Cu₂PbSrO₂Se₂ (space group P3m1, #156)
functional: r²SCAN
remark: doubtful: it includes the strain energy of another functional's geometry
formation energy per atom: -1.11 eV/atom

ZnFr₂F₄ (space group I4/mmm, #139)
functional: SCAN+rVV10
formation energy per atom: -2.83 eV/atom

ordered Hg₀.₅Mg₀.₅S (space group P3m1, #156)
functional: LDA
formation energy per atom: -0.89 eV/atom

Bi₂CaO₆ (space group P3̄1m, #162)
functional: r²SCAN
formation energy per atom: -1.48 eV/atom

Zn₂Sc₆CO (space group Fm3̄m, #225)
functional: PBEsol
formation energy per atom: -0.99 eV/atom

AlB2-type hafnium diboride
functional: MS2
remark: doubtful: it includes the strain energy of another functional's geometry
formation energy per atom: -1.02 eV/atom
lab value: formation enthalpy = -336.1 kJ/mol (298 K)

MgScHf (space group P4/nmm)
functional: HSE06
formation energy per atom: -0.02 eV/atom

Ru2Pt (space group P-6m2)
functional: RPA@PBEsol
remark: doubtful: it includes the strain energy of another functional's geometry
formation energy per atom: 0.03 eV/atom

Au₂LiNaF₈ (space group C2/m, #12)
functional: PBEsol
formation energy per atom: -1.71 eV/atom

W₈TaZr (space group P1̄, #2)
functional: PET-MAD-S 1.6 (machine-learned potential)
formation energy per atom: 0.00 eV/atom

Ta₃NbAsBi₃ (space group Cm, #8)
functional: HSE06
remark: doubtful: it includes the strain energy of another functional's geometry
formation energy per atom: 0.12 eV/atom

In2Ga2Al3As7 (space group R3m)
functional: r2SCAN+D3(BJ)
formation energy per atom: -0.47 eV/atom